Calculated properties

[crystal optics for second-harmonic generation (r²SCAN's bands, shifted to HSE06's gap)] Zn2GeS4 (space group I-42m), wavelength: 2090: walk-off of the best phase-matched direction at 2090 nm = 1.0 degrees, birefringence at 2090 nm = 0.041, shortest phase-matched harmonic = 765 nm